Calculated properties

Within PBEsol, Tl5Br4I (110) (I4/mmm) (10.0 Å slab) is found to have a CBM depth below vacuum of 3.11 eV. Within TM, Ga2O3 (010) (Pbcn) (7.5 Å slab) is found to have an IP of 6.59 eV. Cd2HgS3 (Cmc21) was studied in HSE06, where its formation energy per atom equals -0.61 eV/atom. Sc3Pd2Cu (110) (P4/mmm) (4.6 Å slab) was studied in r2SCAN, where its surface energy per unit area equals 1.29 J/m². Within HSE06, ZrHgS2 (100) (C2/c) (6.2 Å slab) is found to have a CBM depth below vacuum of 4.30 eV. Zr incorporated on the Ti sublattice (ZrTi) (13-fold site) in Ti4MnCu (P4/mmm) (1-in-16 replacement) was studied in PBEsol, where its electronic density of states near the Fermi level (within about 0.4 eV) equals 1.284 states/eV per atom. A neutral O interstitial (O_i) in Hf4SeS (P-6m2) (24-atom supercell, referenced to the pure elements) was studied in HSE06 (remark: doubtful: it includes the strain energy of another functional's geometry), where its defect formation energy equals -4.85 eV. YZr3 (0001) (P63/mmc) (10.4 Å slab) was studied in PBEsol, where its electronic density of states near the Fermi level (within about 0.2 eV) equals 1.244 states/eV per atom. Within HISS+SOC, a sheet of TlHCl2 (P21/m) (2 layers) is found to have a theoretical band gap of 4.22 eV. Hf4SnSe9Te (Cm) was studied in HSE06+D3, where its theoretical band gap equals 0.56 eV. Within PBEsol, La3RhAl3Ge2 (10-10) (P-62m) (6.2 Å slab) (remark: doubtful) is found to have an electronic density of states near the Fermi level (within about 0.2 eV) of 0.759 states/eV per atom. Within PET-OMat-S (machine-learned potential), MnCo2Ga3 (110) (P4/mmm) (5.9 Å slab) is found to have a surface energy per unit area of 1.39 J/m². BaZrIr (P4/nmm) was studied in r2SCAN, where its electronic density of states near the Fermi level (within about 0.2 eV) equals 0.918 states/eV per atom. The (11-20) surface of Li6AsSb (P-6m2) (11.2 Å film) was studied in BLYP, where its IP equals 3.64 eV. Within SevenNet-0 (machine-learned potential), Si incorporated on the Sb sublattice (SiSb) (site 3 of 3) in Ga4AlAs2Sb3 (Cm) (1-in-9 replacement) is found to have a substitutional energy of 0.56 eV. Neutral Rh on the Al site (RhAl) (next to 6 Al, 3 Co, 1 Cu and 1 Rh) in RhCoCu2Al6 (P3m1) (30-atom supercell, referenced to the pure elements) was studied in r2SCAN, where its defect formation energy equals 1.00 eV. Within HSE06, a neutral P vacancy (site 1 of 4) in Ta3NbP4 (Pmm2) (32-atom cell) is found to have an electronic density of states near the Fermi level (within about 0.4 eV) of 0.220 states/eV per atom. A (110)-oriented film of Pd3Te (≈14 Å thick, Pd → Pt substitution at the outermost Pd sites) was studied in HSE06, where its theoretical band gap equals 0.00 eV. Within HSE06, Sr2Sc2O5 (010) (C2/m) (4.1 Å slab) is found to have a theoretical band gap of 3.95 eV. A neutral Pt vacancy (VPt) (12-fold site) in CoPt4Ni3Si4 (Pm) (24-atom supercell, referenced to the pure elements) was studied in PET-MAD-S 1.6 (machine-learned potential), where its defect formation energy equals 1.20 eV. Within r2SCAN+rVV10, N incorporated on the S sublattice (NS) in SrTlSCl (R3m) (1-in-7 replacement) is found to have a lattice constant a of 4.216 angstrom, a unit cell dimension c of 23.06 angstrom, a mean dopant–neighbour distance over the 6 closest atoms of 2.716 angstrom and a per-atom volume change ΔV/V_0 of -2.295 %. Within HSE06, ilmenite NiTiO3 is found to have a maximum atom-resolved spin moment of 1.713 μB and a median of the energy distribution of optical transitions of 8.214 eV. In experiments on it, the ordered moment is 2.3 μB (for Ni, neutron diffraction). Within PBEsol, As incorporated on the Te sublattice (AsTe) (site 1 of 3) in Cd2Hg2STe3 (Pmm2) (1-in-12 replacement) is found to have a substitutional energy of 1.05 eV. A neutral Na vacancy in NaCd2GaO4 (I-42m) (40-atom cell) was studied in LDA (remark: doubtful: the moment doesn't fit the electron count, so bands are partly filled on this k-mesh), where its theoretical largest eigenvalue gap in the neighborhood of the Fermi level equals 0.899 eV and its theoretical E_LUMO − E_HOMO equals 0.000 eV.